CuAgAsP3 (P2_1) was studied in r2SCAN+rVV10, where its bulk modulus equals 79 GPa.

Within DFT (r2SCAN), Nb2VMo2ReAl2 (C2) is found to have a bulk modulus of 213 GPa.

MgTaNb2O3 (P4/mmm) was studied in DFT (r2SCAN), where its bulk modulus equals 217 GPa.

Within DFT (r2SCAN), Mg4GeP4 (P-43m) is found to have a bulk modulus of 58 GPa.